{"formula": "Si", "sg": "Fd3̄m, cubic", "case": "Pt on an interstitial site at the Shockley partial with a 90° angle between Burgers vector and dislocation line, Burgers vector 1/6⟨112⟩, line along ⟨110⟩, glide plane (111), core structure: glide set, with the single-period reconstruction, one defect per 15.4 Å of line", "xc": "DFT (r2SCAN)", "distance from Pt to its nearest atom (at the core, charge 0) [Å]": 2.34, "Löwdin charge of Pt (at the core, charge 0) [e]": 0.35, "distance of its best site from the core's centre (charge 0) [Å]": 2.1, "excess Voronoi volume of its best site in the clean core (charge 0) [%]": 2.7}
{"formula": "OH⁻-mediated In–Sb bond scission in the InSb model cluster InCl₂(H₂O)-SbH₂ in water", "case": "3 further explicit waters, etchant at 1 mol/L, hydrolysis", "xc": "ωB97M-V/SMD//B3LYP-D4", "remark": "this method missed its lab check; includes the metal's uptake of water; the metal may hold too few waters", "electronic energy of the intermediate relative to the separated reactants (with the bond broken and no new group other than water on the metal) [kJ/mol]": -12.9}
{"formula": "Mo(CH₂CHCHCH₂)₃* → Mo(CH₂CHCHCH₂)₂(CH₂CHCCH₂)* + H* on Mo(110) precovered with 9.1 CO/nm²", "case": "1.75 nm² cell", "xc": "rev-vdW-DF2", "remark": "this method missed its lab check on clean surfaces' barriers; any barrier to entering the layer is left out", "energy of the transition state relative to the gas-phase reactant [eV]": 0.08}
{"formula": "rutile GeO₂", "sg": "P4₂/mnm, tetragonal", "case": "Rh substituting for Ge, net spin 1 μB at charge 0 and 0 μB at charge -1", "xc": "HSE06 + one-dimensional multiphonon theory", "remark": "other routes probably dominate; such values missed their lab check badly, and real capture can be far faster", "direct multiphonon capture cross-section at 300 K (hole capture at charge -1) [cm²]": 2.9e-17, "direct multiphonon capture cross-section at 150 K (hole capture at charge -1) [cm²]": 4e-17, "direct multiphonon capture cross-section at 450 K (hole capture at charge -1) [cm²]": 3.9e-17, "direct multiphonon capture coefficient at 300 K (hole capture at charge -1) [cm³/s]": 3e-10, "activation energy of the capture cross-section near 300 K (hole capture at charge -1) [eV]": 0.01}